Computed values

Calculations on Li_C (site 1 of 2) in 2H graphite (carbon) (with 2.08% lithium) with r2SCAN+rVV10 (remark: doubtful: the k-mesh, or the interpolation on it, may be too coarse) yield a theoretical widest gap near the Fermi level of 0.223 eV and a theoretical gap between filled and empty levels of 0.223 eV. As measured, undoped C (graphite, P63/mmc) has a band gap of 0.0 eV (0 K).